Computed values

Formula & Symmetry & Case & Functional & off-center displacement of Sc [Å] \\
\hline
InAs & - & Sc substituting for In (Sc_In), uncharged & r2SCAN & 0.00 \\
bixbyite In₂O₃ & Ia3̄ & Sc substituting for In (Sc_In), C2 site of the In sublattice, no net charge & r2SCAN & 0.00 \\
AlN & - & Sc substituting for Al (Sc_Al), uncharged & r2SCAN & 0.06 \\